Simulation summary

the yttrium scandium aluminum nitride YScAl₂N₄ in No. 160 was studied in r²SCAN+SOC, where its ΔH_f equals -1.55 eV/atom.

B_Ga⁰ in yttrium ruthenium gallium boride YRu₂Ga₂B in No. 123 (24-atom cell, from the pure elements) was studied in r²SCAN+D3(BJ)+SOC, where its formation energy E_f equals 1.24 eV.

V_N⁰ (site 3 of 5) in AsIn₆N₅ in No. 156 (36-atom cell) was studied in DFT-HSE06, where its computed ε(lowest unoccupied) − ε(highest occupied) equals 0.000 eV.

Within r²SCAN+rVV10, a neutral Pt-on-Ni antisite in CoPt2Ni in Pmm2 (32-atom cell, from the pure elements) (remark: doubtful: it includes the strain energy of another functional's geometry) is found to have a formation energy E_f of -0.06 eV.

HfLi3AuHg in P3m1 was studied in DFT-PBEsol, where its atomic volume equals 18.0 Å³/atom.

Within DFT-HSE06, Se_As (next to 1 B) in Al₄As₃B₂Sb₃ in No. 8 (16.7% Se) (remark: doubtful) is found to have a computed widest gap in the density of states around E_F of 0.648 eV.

Li_Zn in intermetallic Rh₃Zn in No. 139 (1 in 8) was studied in DFT-r2SCAN, where its lattice parameter along the a axis equals 3.781 angstrom, its lattice parameter c equals 7.571 angstrom, its mean distance between the dopant and its 12 nearest neighbours equals 2.663 angstrom and its relative change in mean atomic volume equals -0.416 %.

Within DFT-HSE06, intermetallic Ti₂Ru₃IrAl₂ in No. 123 is found to have a DOS within ~0.4 eV of E_F of 0.227 states/eV per atom.